An O atom (bonded to 1 In, 1 Ga and 1 Zn; 2.95 Å from the defect) at interstitial H (charge -1; as H on metal; nearest metals In at 1.7 Å, Zn at 3.0 Å, Ga at 3.2 Å, Zn at 3.4 Å and Zn at 3.5 Å) in amorphous InGaZnO₄ cooled from the melt at 270 K/ps was studied in r2SCAN meta-GGA (remark: not checked against measurements; a learned potential made the glass; usually not the lowest form at this charge; without the cell's charged background, about 0.2 eV higher per unit of positive charge; with the core hole its sign may differ), where its initial-state chemical shift of the O 1s binding energy from its mean in the defect-free film equals -0.24 eV and its initial-state contribution to the O 1s binding energy shift, referenced to the same atom with no defect present equals -0.33 eV.